Simulation summary

When subsurface interstitial B under the Si-terminated MnP-type RhSi(011) surface (axes b < a < c, 1.3 B atoms/nm², most stable site 2.15 to 4.3 Å deep) is calculated with BEEF-vdW on rescaled rev-vdW-DF2 geometries (remark: the same calculation in rev-vdW-DF2 missed its lab check on pure metals), the absorption energy (B taken from gaseous BH3 minus 3/2 H2, negative if exothermic) is 0.33 eV and the energy relative to B on the surface is 0.14 eV.

We ran hybrid DFT (HSE06) on a lanthanum dopant on a hafnium site complexed with an aluminum dopant on a silicon site in HfSiO4 (space group I41/amd, #141) (spin-1/2 center with charge -1 and roughly C1 symmetry) and found that its net spin on all the Al atoms is -0.01 electrons, its net spin on all the Hf atoms is -0.02 electrons, its net spin on all the La atoms is 0.01 electrons, its net spin on all the O atoms is 1.02 electrons and its net spin on all the Si atoms is 0.00 electrons.